When tetragonal MnTi2O6 (P42/mnm) is calculated with r2SCAN+U, the total magnetic moment per atom is 0.00 μB per atom.

When FeCoB2 (Pmc21) is calculated with PBEsol, the total magnetic moment per atom is 0.26 μB per atom.